Calculated properties

formula, symmetry, case, theory, surface energy [J/m²]
Sr4Cd3Si5, P63/mmc, (0001) surface, r2SCAN, 0.91
Hf2Ni2Si3(112) surface, #63, nonmagnetic calculation, r2SCAN, 1.62